DFT results

1. AlGaBa (P-6m2): PBEsol bulk modulus K 40 GPa
2. ordered ZnSe0.6Te0.4 (R3m): vdW-DF (remark: doubtful: it includes the strain energy of another functional's geometry) E_f -0.6 eV per atom
3. Ta3B2, slab cut parallel to the (101) plane, approximately 9 Å thick, with V on the outermost Ta sites: HSE06 calculated band gap Eg 0.0 eV
4. LaH2I (P-3m1), atomically thin sheet, 2 monolayers: PBEsol+D3 electron band mass 1.09 m0